DFT results

formula & symmetry & theory & splitting of the top two valence bands [eV] \\
\hline
trigonal NaNpTiO6 & P-31c & r2SCAN meta-GGA & 0.00 \\
C10H12N2O6SZn & C2/c & r2SCAN+rVV10 & 0.03 \\
orthorhombic AcScO3 & Imma & r2SCAN meta-GGA & 0.07 \\
Cs2MgZnCl6 & R-3m & r2SCAN+rVV10 & 0.02 \\
rhombohedral Na3Tb3ZrS8 & R-3m & r2SCAN meta-GGA & 0.00 \\
Sr2ZnZrS5 & Cmc21 & r2SCAN meta-GGA & 0.02 \\
monoclinic C12H12Br2CdN2 & C2/c & r2SCAN+rVV10 & 0.00 \\
orthorhombic YTaPd2Sn2 & Pmn2_1 & r2SCAN meta-GGA & 0.01 \\
rhombohedral Rb2BeGeCl6 & R3m & r2SCAN+rVV10 & 1.32 \\
orthorhombic potassium cadmium trichloride & Pnma & r2SCAN+rVV10 & 0.00 \\
C20H18N2O2S2 & P-1 & r2SCAN+rVV10 & 0.03 \\
tetragonal CsLi2TeI & I4mm & r2SCAN+rVV10 & 0.00 \\
monoclinic AuNpO5 & C2/m & r2SCAN meta-GGA & 0.28 \\
cubic In2Sn2O7 & Fd-3m & r2SCAN meta-GGA & 0.00 \\
tetragonal Cs2RbZrOF5 & I4mm & r2SCAN meta-GGA & 0.00 \\
monoclinic ReO3Cl & P2_1/c & r2SCAN+rVV10 & 0.00 \\